Calculated properties

formula; space group; system; method; remark; result
Ba2Zn3In4Sn; P-4m2; neutral Va_{In} defect (site 1 of 3), 30-atom simulation cell; PBEsol; -; density of states within about 0.4 eV of the Fermi level 0.397 states/eV per atom
IrNi3Se8; P-3m1; freestanding sheet, number of layers: 1; vdW-DF-cx; doubtful: it includes the strain energy of another functional's geometry; formation energy -0.1 eV/atom